gas-phase reaction SiI3CH3 → CH3 + SiI3 by PBE0-D3(BJ) (remark: not checked against measurements) -> reaction enthalpy at 298 K 340.1 kJ/mol, molar reaction entropy at 298 K, 1 bar 166 J/(mol K)
the gas-phase addition MoO2Cl2 + HCl → MoO(OH)Cl3 by ωB97M-V//ωB97X-D3(BJ) (remark: not checked against measurements) -> enthalpy of reaction at 298 K 11.7 kJ/mol, reaction Gibbs free energy (T = 100 °C, p = 1 bar) 61.9 kJ/mol, reaction Gibbs free energy (T = 200 °C, p = 1 bar) 75.8 kJ/mol, reaction Gibbs free energy (T = 300 °C, p = 1 bar) 89.7 kJ/mol, reaction Gibbs free energy (T = 400 °C, p = 1 bar) 103.5 kJ/mol
gas-phase reaction Rh(MeCp)(cod) + NH3 → Rh(NH2)(cod) + MeCpH, cod: 1,5-cyclooctadiene by CCSD(T)//PBE0-D3(BJ) (remark: not checked against measurements) -> reaction enthalpy at 298 K 222.7 kJ/mol
gas-phase reaction W(NtBu)2Et2 → W(NtBu)2HEt + C2H4 by r2SCAN-D4//PBE0-D3(BJ) (remark: not checked against measurements) -> reaction enthalpy at 298 K 122.9 kJ/mol
gas-phase reaction Co2(CO)8 → Co2(CO)7 + CO by r2SCAN+rVV10//PBE0-D3(BJ) (remark: not checked against measurements; a ground state's spin is unsure) -> reaction enthalpy at 298 K 124.0 kJ/mol
the gas-phase reaction Al(C2H5)2Cp → Al(C2H5)Cp + C2H5 by RPBE//PBE0-D3(BJ) (remark: not checked against measurements) -> reaction enthalpy at 298 K 240.3 kJ/mol
the gas-phase reaction cyclo[C(CH3)CH2CH2CH2CH] → cyclo[C(CH3)CH2CH2CHCH] + H by ωB97M-V//PBE0-D3(BJ) (remark: not checked against measurements) -> reaction enthalpy at 298 K 349.4 kJ/mol
gas-phase oxidative addition Ir(C2H4)Cp + HCl → IrH(C2H4)CpCl by PBE0-D3(BJ)//ωB97X-D3(BJ) (remark: the same calculation in ωB97M-V missed its lab check on transition metals' reaction enthalpies) -> enthalpy of reaction at 298 K -187.5 kJ/mol